DFT results

Formula; System; Functional; Isotropic ¹¹B hyperfine coupling constant [MHz]; b(¹¹B) (A∥ = a + 2b) [MHz]; ¹¹B quadrupolar coupling constant C_Q [MHz]; ∫(ρ↑ − ρ↓) dV over the atom's Voronoi cell [electrons]
c-BN; vacancy on the B sublattice adjacent to an interstitial H atom, charge 0, spin 1, about C3v symmetry, nucleus: B with 4 N at 1.53 to 1.58 Å, 1.53 Å from the atom with the most spin, mean of 6 alike; PBEsol on HSE06 geometries; -4.96; 1.23; -0.39; 0.003